Crystal  System  Theory  Remark  Result
bare θ-TaN(0001), ending in Ta  surface Ta atom (bonded to 3 N, and to Cl and Mo of the adsorbate; level with the adsorbate-free surface's top heavy atom) beside reacted MoCl5 (split into Cl2Mo (on Ta) and 3 × Cl (on Ta)), areal coverage of 1.12 per square nanometer  r2SCAN ΔSCF on r2SCAN+rVV10 geometries  its lab check passed, but had no case like this; the surface is metastable, as it has a lower form; other products may be lower  Ta 4f7/2 CLS relative to the substrate component -0.96 eV; Ta 4f7/2 BE shift from the substrate line (initial-state part only) -0.69 eV; final-state term of ΔE$_{B}$(Ta 4f7/2) relative to the substrate peak -0.27 eV
a-Ta$_{2}$O$_{5}$ with OH coverage of 4.7 nm⁻²  surface Ta atom (bonded to 6 O; 3.8 Å below the adsorbate-free surface's top heavy atom) beside intact adsorbed pyridine, areal coverage of 0.79 per square nanometer  PBEsol ΔSCF on r2SCAN+rVV10 geometries  its lab check passed, but had no case like this; one small patch, and a learned potential made the glass; the surface is metastable, as it has a lower form; less sure for a transition metal in a compound  Ta 4f7/2 CLS relative to the substrate component -0.03 eV
a-HfO$_{2}$ with OH coverage of 6.7 nm⁻²  Ta atom (bonded to 5 F, and to 2 O of the surface) of intact adsorbed TaF5, areal coverage of 0.84 per square nanometer  HSE06 ΔSCF on r2SCAN+rVV10 geometries  not checked against measurements; one small patch, and a learned potential made the glass; less sure, as electrons probably drifted into a level that the hole pulls down; less sure for a transition metal in a compound  Ta 4f7/2 core-level shift with respect to Ta bound to 5 F atoms in gaseous TaF$_{5}$ -3.28 eV
bare W(110)  Ta atom (bonded to 5 N, and to 3 W of the surface) of intact adsorbed Ta(NMe2)5, coverage 0.88 per nm²  PBEsol ΔSCF on r2SCAN+rVV10 geometries  not checked against measurements; partly dissociated, with a bond stretched by over 18%; at best metastable, as a reacted form is lower; less sure for a transition metal in a compound  core-level Ta 4f7/2 binding-energy shift (relative to Ta bonded to 5 N in gaseous Ta(NMe2)5, after adding the adsorbate-free surface's work function) -0.37 eV
hydroxylated (001) surface of monoclinic ZrO$_{2}$ with 7.5 bridging OH groups per nm²  Ta atom (in C8H24N4Ta; bonded to 4 N, and to 2 O of the surface) of the adsorbed product of the step O-H* + Ta(NMe2)5 → O-Ta(NMe2)4* + HNMe2, areal coverage of 0.93 per square nanometer  HSE06 ΔSCF on r2SCAN+rVV10 geometries  not checked against measurements; the product may have lower forms; less sure for a transition metal in a compound  core-level Ta 4f7/2 binding-energy shift relative to Ta bonded to 5 N in gaseous Ta(NMe2)5 0.79 eV
gaseous tantalum pentabromide (TaBr5)  Ta atom (bonded to 5 Br), isolated-molecule calculation  all-electron r2SCAN ΔSCF on r2SCAN+rVV10 geometries  its lab check passed, but lacked some of these elements; less sure for a transition metal in a compound  Ta 4f7/2 core-level shift with respect to Ta bound to 5 Cl atoms in gaseous TaCl$_{5}$ -0.65 eV
hydroxylated hexagonal La$_{2}$O$_{3}$(0001) with a surface OH concentration of 10.0 × 10¹⁴ cm⁻²  Ta atom (in C6H19N3OTa; bonded to 3 N and O, and to 2 O of the surface) of the adsorbed product of the step O-Ta(NMe2)4* + H2O → O-Ta(NMe2)3(OH)* + HNMe2 (earlier: Ta(NMe2)5 binds at O-H and loses NMe2 as HNMe2), areal coverage of 0.83 per square nanometer  HSE06 ΔSCF on r2SCAN+rVV10 geometries  not checked against measurements; one of several forms of this termination; the surface is metastable, as it has a lower form; the product may have lower forms; a little less sure, as it converged slowly; less sure for a transition metal in a compound  core-level Ta 4f7/2 binding-energy shift relative to Ta bonded to 5 N in gaseous Ta(NMe2)5 -0.83 eV